DFT results

Vacancy-mediated cobalt diffusion in NbSi₂ (P6₂22) (occupying the Nb lattice site, associated with a missing Nb atom) was studied in r2SCAN, where its Bader charge on Co in the most stable configuration equals -0.14 e, its magnetic moment of the cobalt atom in the minimum-energy configuration equals 0.25 μ_B, its relaxation volume in the lowest-energy state equals -12.9 Å3, its closest Co-Si contact in the lowest-energy structure equals 2.49 angstrom and its closest Co-Nb contact in the lowest-energy structure equals 3.17 angstrom.
A surface Co atom (bonded to 9 Co, and to Cl of the adsorbate; 0.1 Å above the adsorbate-free surface's top heavy atom; one of 8 alike) beside the adsorbed product of the step TaCl5 → TaCl4* + Cl* on bare Co(0001) (coverage 1.19 per nm²) was studied in r2SCAN on r2SCAN+rVV10 geometries (remark: the product may have lower forms), where its Bader effective charge of cobalt in the ground state equals 0.10 e, its Bader atomic charge q(Co) in the core-hole final state, hole charge counted equals -0.02 e, its Co atomic spin moment (ground state) equals 1.86 μ_B, its local spin magnetic moment on Co in the core-hole state equals 0.51 μ_B and its spread of initial-state Co 2p3/2 binding-energy shifts over like sites (maximum minus minimum) equals 0.06 eV.
Within r2SCAN, an extra Co atom in amorphous SiO2 with one OH group to six Si (charge +3, mean over cells' lowest sites) (remark: the glass is a bond-switching model; charge or spin leaves the guest in some cells) is found to have a net atomic charge of Co from Bader analysis of 1.64 e and a net spin moment of 4 μ_B.